With PBEsol on HSE06 geometries, we obtain for the F_{i}–N_{O} complex in c-indium sesquioxide (charge -1, spin 1/2, about C1 symmetry, nucleus: In with 5 O at 2.12 to 2.27 Å and 1 F at 2.22 Å, 2.57 Å from the atom with the most spin) (remark: a lower, rearranged state exists; the isotropic part lacks core polarization) a ¹¹⁵In isotropic hyperfine constant of -142 MHz and a b(¹¹⁵In) (A∥ = a + 2b) of 10.3 MHz.